Calculated properties

PET-OMat-S (machine-learned potential) gives Fe(Co) (site 1 of 2) in tetragonal Al2PtCo2IrMn2 in P-4m2 (1-in-8 replacement) a substitution energy of 0.4 eV.
GGA-PBEsol predicts that a Bi-on-Al substitution (next to 5 Al and 6 Cu) in η2-CuAl (1 out of 15) has a substitution energy of 1.9 eV.
GGA-PBEsol gives Mo(Cu) in infinite-layer CuCaO2 (1-in-8 replacement) a substitution energy of -1.3 eV.
BEEF-vdW gives I(Te) in monoclinic CoTeBr in Cm (1-in-12 replacement) (remark: doubtful: it includes the strain energy of another functional's geometry) a substitution energy of 0.6 eV.
PET-OMat-S (machine-learned potential) predicts that Mg(Ba) in rhombohedral Ba2LaTaO6 (barium lanthanum tantalum oxide) in R-3 (1-in-6 replacement) has a substitution energy of 2.0 eV.
r²SCAN predicts that W substituting for Ti in Ti6PdSn in Pm-3 (1 in 24) has a substitution energy of 0.4 eV.
HSE gives Zr(Ta) in rhombohedral HfTa2Nb2C5 (hafnium tantalum niobium carbide) in R-3m (1-in-8 replacement) a substitution energy of -0.7 eV.
MACE-MPA-0 (machine-learned potential) gives Sc(Y) in monoclinic La2YSnN (lanthanum yttrium tin nitride) in P2/m (1-in-6 replacement) a substitution energy of 0.0 eV.
r²SCAN gives Ni(Co) in orthorhombic Hf2CoGe2 (hafnium cobalt germanide) in Cmmm (1-in-6 replacement) a substitution energy of -0.3 eV.
PET-OMAD-S (machine-learned potential) predicts that Bi(Sn) in hexagonal Zr5BSn3 in P6_3/mcm (1-in-12 replacement) has a substitution energy of 0.4 eV.
rev-vdW-DF2 gives Al(Cd) (next to 1 S and 3 Te) in trigonal ordered Cd0.25Zn0.75S0.75Te0.25 in P3m1 (1-in-6 replacement) (remark: doubtful: it includes the strain energy of another functional's geometry) a substitution energy of 0.0 eV.
SOGGA predicts that As(Se) (site 3 of 3) in trigonal TiZr2Se3Te3 in P3m1 (1-in-12 replacement) (remark: doubtful: it includes the strain energy of another functional's geometry) has a substitution energy of 1.6 eV.
GGA-PBEsol predicts that Pb(Bi) in trigonal LiGeBiTe3 in P3m1 (1-in-4 replacement) has a substitution energy of 0.1 eV.
GGA-PBEsol predicts that Si(Al) in orthorhombic Hf3AlN (hafnium aluminum nitride) in Cmcm (1-in-6 replacement) has a substitution energy of -1.0 eV.
PET-OMat-S (machine-learned potential) predicts that Ba(La) in cubic Sr-La-Au-In compound SrLaAuIn in F-43m (1-in-8 replacement) has a substitution energy of 0.3 eV.
TM gives Re(Ir) in cubic Nb-Ir compound Nb3Ir in Pm-3n (1-in-8 replacement) (remark: doubtful: it includes the strain energy of another functional's geometry) a substitution energy of 0.9 eV.